Calculated properties

Task: estimate the r2SCAN+rVV10 result for SiBr2F2 (space group C2/c).
Answer: density 3.14 g/cm³, energy above the convex hull of competing phases 25 meV atom⁻¹ and crystal binding energy relative to isolated atoms 4.03 eV per atom

Q: What does r2SCAN meta-GGA give for Sr3Pd4In4 (space group I-43m)?
A: The density is 6.80 g/cm³, the energy above the convex hull of competing phases is 56 meV atom⁻¹, the crystal binding energy relative to isolated atoms is 3.51 eV per atom and the DOS at E_F is 0.26 per eV per atom.

Q: What does r2SCAN meta-GGA give for L12 lanthanum tristannide?
A: The density is 7.43 g/cm³, the energy above the convex hull of competing phases is 3 meV atom⁻¹, the crystal binding energy relative to isolated atoms is 3.99 eV per atom and the DOS at E_F is 0.71 per eV per atom.

Task: estimate the r2SCAN+U result for MgTi(PO4)2 (space group Pmc21, #26).
Answer: density 3.15 g/cm³ and energy above the convex hull of competing phases 42 meV atom⁻¹

Q: What does DFT (PBEsol) give for layered LiMoO2 (space group R-3m, #166)?
A: The density is 6.37 g/cm³ and the DOS at E_F is 0.24 per eV per atom.

Task: estimate the r2SCAN+rVV10 result for Cu2CdSiTe2Se2 (space group C2, #5).
Answer: density 5.72 g/cm³, energy above the convex hull of competing phases 24 meV atom⁻¹ and crystal binding energy relative to isolated atoms 3.42 eV per atom

Q: What does r2SCAN meta-GGA give for Sc2Hf3N4 (space group C2/m, #12)?
A: The density is 9.80 g/cm³, the energy above the convex hull of competing phases is 71 meV atom⁻¹, the crystal binding energy relative to isolated atoms is 6.97 eV per atom and the DOS at E_F is 0.31 per eV per atom.

Q: What does r2SCAN meta-GGA give for Pb2VO2(SeO3)2Cl (space group P21, #4)?
A: The density is 5.88 g/cm³, the energy above the convex hull of competing phases is -3 meV atom⁻¹ and the crystal binding energy relative to isolated atoms is 4.28 eV per atom.
When Pb2VO2(SeO3)2Cl (monoclinic) is measured, the density is 5.926 g/cm³ (calculated from X-ray cell).

Task: estimate the r2SCAN meta-GGA result for tetragonal gadolinium molybdate.
Answer: density 4.47 g/cm³, energy above the convex hull of competing phases 10 meV atom⁻¹ and crystal binding energy relative to isolated atoms 6.16 eV per atom
When Gd2Mo3O12 (phase not stated) is measured, the density is 4.6 g/cm³.

Q: What does r2SCAN meta-GGA give for tulameenite (FePt2Cu)?
A: The density is 15.46 g/cm³, the energy above the convex hull of competing phases is 22 meV atom⁻¹, the crystal binding energy relative to isolated atoms is 5.27 eV per atom and the DOS at E_F is 0.29 per eV per atom.
Experimentally, it has a density of 15.21 g/cm³ (tulameenite, calculated from X-ray cell).

Task: estimate the r2SCAN meta-GGA result for Th5Pb4 (space group P63/mcm, #193).
Answer: density 11.88 g/cm³, energy above the convex hull of competing phases -55 meV atom⁻¹, crystal binding energy relative to isolated atoms 5.06 eV per atom and DOS at E_F 0.64 per eV per atom

Task: estimate the r2SCAN+rVV10 result for Ba2BiInSe5 (space group Cmc21).
Answer: density 6.02 g/cm³, energy above the convex hull of competing phases -24 meV atom⁻¹ and crystal binding energy relative to isolated atoms 4.01 eV per atom
As measured, Ba2BiInSe5 (Cmc21) has a density of 6.049 g/cm³ (single crystal, 293 K, X-ray density, single-crystal X-ray diffraction).

Q: What does r2SCAN meta-GGA give for Fe7Ir (space group Im-3m, #229)?
A: The density is 9.89 g/cm³, the energy above the convex hull of competing phases is -5 meV atom⁻¹, the crystal binding energy relative to isolated atoms is 5.07 eV per atom and the DOS at E_F is 0.72 per eV per atom.

Q: What does r2SCAN meta-GGA give for PdW23N48 (space group C222, #21)?
A: The density is 5.59 g/cm³, the energy above the convex hull of competing phases is 280 meV atom⁻¹ and the crystal binding energy relative to isolated atoms is 5.97 eV per atom.

Q: What does r2SCAN meta-GGA give for aluminum sulfide (space group R-3c, #167)?
A: The density is 2.89 g/cm³ and the crystal binding energy relative to isolated atoms is 4.42 eV per atom.
As measured, Al2S3 (R-3c) has a density of 2.36 g/cm³ (γ). As measured, Al2S3 (P61) has a cohesive energy of 4.59 eV per atom (heats of formation).

Q: What does r2SCAN+rVV10 give for Ba2Sc2O5 (space group Pbam, #55)?
A: The density is 5.30 g/cm³, the energy above the convex hull of competing phases is 21 meV atom⁻¹ and the crystal binding energy relative to isolated atoms is 6.50 eV per atom.